r2SCAN+rVV10 run on InSn4Te5 in R-3m, No. 166 finished: bare plasma frequency ωpl = 3.17 eV, root-mean-square Fermi velocity = 6.43 ×10⁵ m/s, bulk resistivity × electron mean free path = 35.5 ×10⁻¹⁶ Ω m², min. plasma freq. = 3.00 eV, maximum Drude plasma frequency = 3.49 eV, product of bulk resistivity and mean free path (ρ0λ) along the optimal axis = 32.4 ×10⁻¹⁶ Ω m²
r2SCAN run on GeN4SrY2 in Cmcm, No. 63 finished: C11 = 273 GPa, C12 = 62.3 GPa, C13 = 64.3 GPa, C22 = 269 GPa, C23 = 69.5 GPa, C33 = 286 GPa
r2SCAN run on Sr2AuSi2 in C2/m finished: strontium 4d density of states at the Fermi energy per eV per strontium atom = 0.38, gold 5d density of states at the Fermi energy per eV per gold atom = 0.10, silicon 3p density of states at the Fermi energy per eV per silicon atom = 0.51
r2SCAN+rVV10 run on BaLa2Te4 in Cmcm, No. 63 finished: formation energy per atom = -1.9 eV atom⁻¹